DFT results

When ordered BaS0.8Te0.2 (Immm) is calculated with DFT-HSE06, the computed electronic band gap is 2.6 eV. When YbZnPb (P6_3mc) is calculated with DFT-HSE06, the computed electronic band gap is 0.0 eV. Experiment gives bulk CaTl3 (Pm-3m) a band gap of 0 eV (a metal, no gap). We ran DFT-PBEsol on a (311)-oriented CaTl3 surface (Pm-3m) (film thickness 7.2 Å) and found that its computed electronic band gap is 0.0 eV. When a (100) slab of RuIn3 (~10 Å thick) is calculated with HISS, the computed electronic band gap is 0.0 eV. We ran DFT-HSE06 on a (110)-oriented TiPt2Cu surface (P4/mmm) (film thickness 11.4 Å) and found that its computed electronic band gap is 0.0 eV. We ran DFT (LDA) on the (010) surface of In2Ga3P4As (Cm) (8.0 Å film) and found that its computed electronic band gap is 1.1 eV. When an isolated sheet of Ge2Si10H3 is calculated with sX-LDA, the computed electronic band gap is 0.9 eV. When a (110)-oriented TiMo3 surface (Fm-3m) (film thickness 6.6 Å) is calculated with DFT (LDA), the computed electronic band gap is 0.0 eV. When a (010)-oriented HfZr2Rh2NiAl3 surface (Amm2) (film thickness 18.2 Å) is calculated with DFT-r2SCAN, the computed electronic band gap is 0.0 eV. We ran sX-LDA on Ba6Sr8Ca (R-3) and found that its computed electronic band gap is 0.0 eV. We ran DFT-r2SCAN on the (010) surface of YSeO3F (P21/m) (3.5 Å film) and found that its computed electronic band gap is 4.2 eV. We ran DFT-r2SCAN on the (100) surface of SrZnGa2Sn (Imm2) (6.7 Å film) and found that its computed electronic band gap is 0.0 eV. We ran DFT-HSE06 on B10N8AsP (C222) and found that its computed electronic band gap is 1.0 eV. We ran HSE06+D3(BJ) on ordered Hf0.5Ti0.5Se1.5Te0.5 (Pm) and found that its computed electronic band gap is 0.0 eV. When SrMgSn (Pnma) is calculated with HSEsol, the computed electronic band gap is 0.0 eV. When a (010)-oriented Fe3B surface (Pnma) (film thickness 16.3 Å) is calculated with DFT-HSE06, the computed electronic band gap is 0.0 eV.